DFT results

formula; functional; remark; result
GaAs/In0.0625Ga0.9375P0.8125Sb0.1875 heterojunction, (001) orientation, at the in-plane lattice constant of GaAs; HSE06 with spin–orbit coupling; -; "electron barrier from the first layer into the second 0.245 eV; hole barrier from the first layer into the second 0.020 eV; calculated first layer's gap 1.304 eV; calculated second layer's gap 1.570 eV"
GaAs/In0.1875Al0.625Ga0.1875P heterojunction, (110) orientation, at the in-plane lattice constant of GaAs; HSE06 with spin–orbit coupling; -; "electron barrier from the first layer into the second 0.076 eV; hole barrier from the first layer into the second 0.741 eV; calculated first layer's gap 1.304 eV; calculated second layer's gap 2.122 eV"
Si1−xSnx (x = 0.0625)/Si1−xGex (x = 0.28125) heterojunction, (001) orientation, at the in-plane lattice constant of Si; HSE06 with spin–orbit coupling; -; "electron barrier from the first layer into the second 0.110 eV; hole barrier from the first layer into the second -0.041 eV; calculated first layer's gap 0.846 eV; calculated second layer's gap 0.915 eV"
KTaxSb1−xO3 (x = 0.25)/La0.5Bi0.5Al0.25Lu0.75O3 heterojunction, (001) orientation, at the in-plane lattice constant of KTa0.25Sb0.75O3; a dielectric-dependent hybrid with spin–orbit coupling; this method failed a lab check: barrier for electrons; electron barrier from the first layer into the second 2.326 eV
Si1−xGex (x = 0.625)/Si1−xSnx (x = 0.03125) heterojunction, (001) orientation, at the in-plane lattice constant of Si0.5Ge0.5; HSE06 with spin–orbit coupling; -; "electron barrier from the first layer into the second -0.472 eV; hole barrier from the first layer into the second 0.360 eV; calculated first layer's gap 0.936 eV; calculated second layer's gap 0.824 eV"
Zn0.5625Mg0.4375S0.5Te0.5/Hg0.0625Cd0.9375S0.9375Se0.0625 heterojunction, (001) orientation, at the in-plane lattice constant of InP; HSE06 with spin–orbit coupling; -; "electron barrier from the first layer into the second -1.251 eV; hole barrier from the first layer into the second 0.675 eV; calculated first layer's gap 2.484 eV; calculated second layer's gap 1.908 eV"
LaxY1−xScO3 (x = 0.5)/AgNbO3 heterojunction, (001) orientation, at the in-plane lattice constant of SrTiO3; a dielectric-dependent hybrid with spin–orbit coupling; this method failed a lab check: barrier for electrons; electron barrier from the first layer into the second -3.308 eV
In0.1875Al0.8125As/In0.4375Ga0.5625As0.8125P0.1875 on GaAs(001); HSE06 with spin–orbit coupling; -; "electron barrier from the first layer into the second -0.429 eV; hole barrier from the first layer into the second -0.434 eV; calculated first layer's gap 1.848 eV; calculated second layer's gap 0.985 eV"
SrGeO3/K0.5Na0.5Ta0.25Nb0.75O3 heterojunction, (001) orientation, at the in-plane lattice constant of SrTiO3; a dielectric-dependent hybrid with spin–orbit coupling; this method failed a lab check: barrier for electrons; electron barrier from the first layer into the second 0.868 eV
CdSe1−xTex (x = 0.125)/AlAs1−xSbx (x = 0.9375) heterojunction, (110) orientation, at the in-plane lattice constant of InAs; HSE06 with spin–orbit coupling; this method failed a lab check: barrier for electrons; electron barrier from the first layer into the second 1.165 eV
CdxMg1−xSe (x = 0.6875)/CdS1−xSex (x = 0.8125) heterojunction, (001) orientation, at the in-plane lattice constant of ZnTe; HSE06 with spin–orbit coupling; -; "electron barrier from the first layer into the second -0.334 eV; hole barrier from the first layer into the second -0.129 eV; calculated first layer's gap 1.937 eV; calculated second layer's gap 1.474 eV"
InAs1−xSbx (x = 0.4375)/AlSb heterojunction, (001) orientation, at the in-plane lattice constant of InAs0.75Sb0.25; HSE06 with spin–orbit coupling; a layer has next to no gap; "electron barrier from the first layer into the second 1.236 eV; hole barrier from the first layer into the second 0.216 eV; calculated first layer's gap 0.036 eV; calculated second layer's gap 1.488 eV"
In0.25Al0.75P/Ge0.90625Sn0.09375 on Ge(110); HSE06 with spin–orbit coupling; this method failed a lab check: barrier for electrons; electron barrier from the first layer into the second -0.104 eV
In0.75Al0.0625Ga0.1875As/InxGa1−xAs (x = 0.625) heterojunction, (001) orientation, at the in-plane lattice constant of InP; HSE06 with spin–orbit coupling; -; "electron barrier from the first layer into the second -0.030 eV; hole barrier from the first layer into the second 0.008 eV; calculated first layer's gap 0.558 eV; calculated second layer's gap 0.536 eV"
GaAs0.125P0.75Sb0.125/GaP heterojunction, (001) orientation, at the in-plane lattice constant of GaP; HSE06 with spin–orbit coupling; -; "electron barrier from the first layer into the second 0.107 eV; hole barrier from the first layer into the second 0.549 eV; calculated first layer's gap 1.562 eV; calculated second layer's gap 2.218 eV"
CdSe1−xTex (x = 0.375)/CdSe heterojunction, (001) orientation, at the in-plane lattice constant of MgS0.3125Te0.6875; HSE06 with spin–orbit coupling; -; "electron barrier from the first layer into the second -0.180 eV; hole barrier from the first layer into the second 0.390 eV; calculated first layer's gap 1.118 eV; calculated second layer's gap 1.328 eV"
InxGa1−xN (x = 0.125)/AlxGa1−xN (x = 0.125) heterojunction, (10−10) orientation, at the in-plane lattice constant of GaN; HSE06 with spin–orbit coupling; -; "electron barrier from the first layer into the second 0.421 eV; calculated first layer's gap 2.769 eV; calculated second layer's gap 3.418 eV"
Al0.0625Ga0.9375As0.1875P0.8125/AlAs1−xPx (x = 0.6875) heterojunction, (001) orientation, at the in-plane lattice constant of GaP; HSE06 with spin–orbit coupling; -; "electron barrier from the first layer into the second -0.544 eV; hole barrier from the first layer into the second 0.440 eV; calculated first layer's gap 2.046 eV; calculated second layer's gap 1.942 eV"
InxGa1−xAs (x = 0.1875)/GaAs1−xSbx (x = 0.1875) heterojunction, (001) orientation, at the in-plane lattice constant of GaAs; HSE06 with spin–orbit coupling; -; "electron barrier from the first layer into the second 0.181 eV; hole barrier from the first layer into the second -0.227 eV; calculated first layer's gap 1.035 eV; calculated second layer's gap 0.989 eV"
Al0.6875Ga0.3125P0.8125Sb0.1875/Zn0.75Cd0.25S0.625Se0.375 heterojunction, (110) orientation, at the in-plane lattice constant of Ge; HSE06 with spin–orbit coupling; this method failed a lab check: barrier for electrons; electron barrier from the first layer into the second -0.258 eV
Zn0.0625Mg0.9375S/In0.5625Al0.125Ga0.3125P on Ge(110); HSE06 with spin–orbit coupling; this method failed a lab check: barrier for electrons; electron barrier from the first layer into the second -0.344 eV
In0.25Al0.5625Ga0.1875Sb/In0.75Ga0.25As0.4375Sb0.5625 heterojunction, (110) orientation, at the in-plane lattice constant of InP0.5Sb0.5; HSE06 with spin–orbit coupling; -; "electron barrier from the first layer into the second -1.036 eV; hole barrier from the first layer into the second -0.017 eV; calculated first layer's gap 1.172 eV; calculated second layer's gap 0.118 eV"
AlAs1−xSbx (x = 0.25)/AlAs1−xSbx (x = 0.375) heterojunction, (001) orientation, at the in-plane lattice constant of InP; HSE06 with spin–orbit coupling; -; "electron barrier from the first layer into the second 0.111 eV; hole barrier from the first layer into the second -0.089 eV; calculated first layer's gap 1.500 eV; calculated second layer's gap 1.523 eV"
InxGa1−xAs (x = 0.5)/InP heterojunction, (110) orientation, at the in-plane lattice constant of In0.6875Al0.3125As; HSE06 with spin–orbit coupling; -; "electron barrier from the first layer into the second 0.319 eV; hole barrier from the first layer into the second 0.434 eV; calculated first layer's gap 0.463 eV; calculated second layer's gap 1.216 eV"